Simulation summary

Formula; Case; Method; Remark; log10(net TOF / s⁻¹) at 150 °C, without competing reactions; log10(net TOF / s⁻¹) at 250 °C, without competing reactions; log10(net TOF / s⁻¹) at 350 °C, without competing reactions; log10(net TOF / s⁻¹) at 450 °C, without competing reactions
amorphous SiO2 with 4.1 OH per nm²; reaction MoCl5 → MoCl4* + Cl*, 1.45 nm² cell, gas at 10 Pa; transition-state theory on HSE06-D3(BJ)//r²SCAN+rVV10; "r2SCAN+rVV10 missed its lab check on sticking probabilities; one patch of a glass that a learned potential made; the slab has a lower form; with estimated vibrations"; -24.2; -19.7; -16.6; -14.4